Formula & Symmetry & Case & Functional & Remark & Result \\
\hline
bixbyite In2O3 & Ia-3 & vacancy of O next to interstitial H, charge +1 & r2SCAN & such values missed their lab check, which had only other elements; the H fills the vacancy & initial-state In 3d binding-energy shift from the perfect crystal (one atom 2.1 Å from the defect's centre) 0.69 eV; initial-state In 3d binding-energy shift from the perfect crystal (one atom 2.2 Å from the defect's centre) 0.68 eV; initial-state In 3d binding-energy shift from the perfect crystal (one atom 2.4 Å from the defect's centre, the lower in value of 2 sorts there) 0.64 eV; initial-state In 3d binding-energy shift from the perfect crystal (one atom 2.4 Å from the defect's centre, the higher in value of 2 sorts there) 0.70 eV \\
indium gallium zinc oxide (InGaZnO$_4$) & P2/m, monoclinic & indium vacancy ($\mathrm{V_{In}}$), q = -3 defect on the In lattice site with d(In–O) = 2.15–2.21 Å (×6), Ga/Zn row-ordered model & r2SCAN & such values missed their lab check, which had only other elements & initial-state In 3d binding-energy shift from the perfect crystal (mean over 4 atoms 3.2 Å from the defect's centre, the lower in value of 2 sorts there) -1.21 eV; initial-state In 3d binding-energy shift from the perfect crystal (mean over 2 atoms 3.2 Å from the defect's centre, the higher in value of 2 sorts there) -1.09 eV; initial-state Zn 2p binding-energy shift from the perfect crystal (mean over 2 atoms 3.5 Å from the defect's centre) -0.90 eV \\
indium monophosphide (InP) & - & indium self-interstitial ($\mathrm{In_{i}}$), charge state +3 & r2SCAN & such values missed their lab check, which had only other elements; one k-point can split like atoms by about 0.3 eV & initial-state In 3d binding-energy shift from the perfect crystal (one atom 0.0 Å from the defect's centre) 1.59 eV; initial-state P 2p binding-energy shift from the perfect crystal (mean over 4 atoms 2.6 Å from the defect's centre) 1.11 eV; initial-state In 3d binding-energy shift from the perfect crystal (mean over 6 atoms 3.2 Å from the defect's centre) 1.02 eV; initial-state P 2p binding-energy shift from the perfect crystal (mean over 5 atoms 5.0 Å from the defect's centre) 0.66 eV \\
CuAu-I ordered InGaAs2 & P-4m2 & Hf on Ga's site, In and Ga in alternate (001) planes (the real alloy is mostly random), charge +1 & r2SCAN & such values missed their lab check, which had only other elements; one k-point can split like atoms by about 0.3 eV & initial-state In 3d binding-energy shift from the perfect crystal (mean over 8 atoms 4.2 Å from the defect's centre) 0.29 eV; initial-state Ga 2p binding-energy shift from the perfect crystal (mean over 3 atoms 4.2 Å from the defect's centre) 0.24 eV \\